r2SCAN predicts that a Ga DB (As_3 back-bonds) with added Cl near the Al2O3/In0.5Ga0.5As(110) interface (distance into In0.5Ga0.5As from interface 1: 1.1 Å (upper (110) face of In0.5Ga0.5As, Al2O3 overlayer)) (remark: one site in one model; the site was built around H, so may be tight; a lower structure may be missing; the passivant also bonds to other atoms; not checked against measurements) has a binding energy with respect to atomic Cl (positive = exothermic binding), q = 0 → 0 of 3.83 eV, an energy gain upon attaching an isolated chlorine atom with the electron chemical potential at the VBM of In0.5Ga0.5As of 3.10 eV, a chlorine binding energy referenced to the isolated atom (Fermi energy at the center of the In0.5Ga0.5As bandgap, positive if favorable) of 3.20 eV and a binding energy relative to an isolated Cl atom with the Fermi level at the conduction band minimum of In0.5Ga0.5As (positive = bound) of 3.30 eV.
r2SCAN+rVV10 gives the Cl-decorated V_S near the interface between amorphous HfO2 and monolayer WS2 (1.5 Å inside the WS2 monolayer, measured from interface 1) (remark: one site in one model; not checked against measurements) an energy to remove the bound Cl as a free atom, with EF at the VBM of monolayer WS2 of 4.55 eV and a binding energy relative to a free Cl atom, positive if bound, Fermi level at the gap center of 1L WS2 of 3.69 eV.
HSE06 predicts that an O vacancy with added Cl near the Al2SiO5/GaN(0001) interface (0.8 Å into amorphous Al2SiO5 from interface 1 (Ga face, (0001), of GaN)) (remark: one site in one model; a lower structure may be missing; not checked against measurements) has an energy gain upon attaching an isolated chlorine atom with the electron chemical potential at the VBM of GaN of 1.02 eV and a chlorine binding energy referenced to the isolated atom (Fermi energy at the center of the GaN bandgap, positive if favorable) of 2.62 eV.
HISS gives defect complex of an oxygen vacancy and an added chlorine atom near the a-HfO2/a-SiO2 heterointerface (0.3 Å into the a-HfO2 from interface 1) (remark: one site in one model; not checked against measurements) a binding energy with respect to atomic Cl (positive = exothermic binding), q = +1 → +1 of 4.34 eV, a binding energy with respect to atomic Cl (positive = exothermic binding), q = 0 → 0 of 1.72 eV and a Cl binding energy with EF at the conduction band edge of a-HfO2 (free-atom reference, positive = bound) of 4.63 eV.
HSE06 gives a C dangling bond (backed by three Si, a C adatom over a second-layer C) with added Cl near the interface of SiO2 on the polar faces of 4H-SiC (d = 0.4 Å into a-SiO2 from interface 1, 4H-SiC(0001) Si face / a-SiO2) (remark: one site in one model; the site was built around H, so may be tight; a lower structure may be missing; not checked against measurements) a binding energy with respect to atomic Cl (positive = exothermic binding), q = 0 → 0 of 2.85 eV, a binding energy relative to an isolated Cl atom with the Fermi level at midgap of 4H-SiC (positive = bound) of 1.94 eV and a chlorine binding energy referenced to the isolated atom in the n-type limit (Fermi energy at the CBM of 4H-SiC, positive if favorable) of 2.85 eV.
r2SCAN gives an O vacancy with added Cl near the interface of SiO2 on Si3N4 (0.2 Å into the amorphous Si3N4 from interface 1) (remark: one site in one model; the carrier is trapped on other atoms nearby; the defect moves or rebonds away from this site; not checked against measurements) a binding energy with respect to atomic Cl (positive = exothermic binding), q = -1 → -1 of 3.44 eV and a Cl binding energy with EF at the conduction band edge of a-Si3N4 (free-atom reference, positive = bound) of 3.44 eV.